rev-vdW-DF2 gives stepped Mo(321) with one Mo atom at a depth of 2.3 Å replaced by Ge a height of Ge above the clean surface's top atoms of -2.37 Å, a displacement of Ge from the lattice site of 0.05 Å, a distance from Ge to the nearest Mo of 2.65 Å, a Bader charge of Ge of -0.33 e and a largest displacement of a host atom of 0.15 Å.